Simulation summary

LDA gives BaAuZnIn (11-20) (R3m, rhombohedral) (4.5 Å thick) a WF of 3.09 eV. PBEsol+DMFT gives FeCo2Ge2 (Pmma, orthorhombic) a largest persistent d-electron local moment in the paramagnet of 1.963 μB and a largest instantaneous d-shell magnetic moment of 2.380 μB. optPBE-vdW predicts that Re substituting for Pd in L12 FePd3 (Pm-3m) (1 in 24) (remark: doubtful) has a density of states N(E) averaged over approximately EF ± 0.4 eV of 1.056 states/eV per atom, a spin polarization around the Fermi energy of -46.37 %, a cell spin magnetic moment of 29.89 μB and a maximum local spin moment of 3.163 μB. MACE-MPA-0 (machine-learned potential) predicts that ZrTi3V2C6 (C2/m, monoclinic) (remark: without LO-TO splitting) has an ω_max(Γ) of 712 cm^-1. r²SCAN predicts that a 2D sheet of ScSeCl has a CBM depth below vacuum of 4.56 eV. rVV10 gives Ag2CuSn2 (Fmmm, orthorhombic) a V/N of 21.1 Å3/atom. HSE gives In3Sb2 (10-10) (P-3m1, trigonal) (17.0 Å thick) (remark: doubtful: it includes the strain energy of another functional's geometry) a specific surface energy of 0.35 J/m². SCAN+rVV10 predicts that HfTa2SiGe (Pmc21, orthorhombic) has a density of states N(E) averaged over approximately EF ± 0.4 eV of 0.281 states/eV per atom and a mixing energy relative to HfTa2Si2 and HfTa2Ge2 in the P4/mbm structure of -0.257 meV/atom. GGA-PBEsol predicts that InGaTeS (Ima2, orthorhombic) has a V/N of 25.6 Å3/atom. GGA-PBEsol predicts that V2MnRu3 (P4/mmm, tetragonal) (remark: not the ground state) has a lowest ω_opt(Γ) (< 0 if imaginary) of 118.5 cm^-1. r²SCAN predicts that a neutral Sc-on-Ga antisite in ScPt2Zn2Ga2 (R-3m) (28-atom cell) has an average outward displacement of the defect's nearest neighbors of 0.048 angstrom and a greatest distance moved by any host atom of 0.192 angstrom. PET-MAD-S 1.6 (machine-learned potential) predicts that the (010) surface of MgCd2Zn2S5 (Cm) (5.9 Å film) has a specific surface energy of 0.55 J/m². r2SCAN+rVV10 gives a Hf substitutional on Fe (site 2 of 2) in orthorhombic iron disilicide (1 of 16 replaced) a ΔE_sub of 3.13 eV. r²SCAN gives Ta4V3 (P6/mmm, hexagonal) a cell parameter a of 4.968 angstrom and a c-axis lattice parameter of 5.291 angstrom. LDA predicts that Cs2PbBrI3 (100) (Immm, orthorhombic) (8.8 Å thick) has a CBM depth below vacuum of 3.56 eV. HSE gives BaAgZn2 (11-20) (R-3m, rhombohedral) (4.5 Å thick) a calculated Eg of 0.00 eV.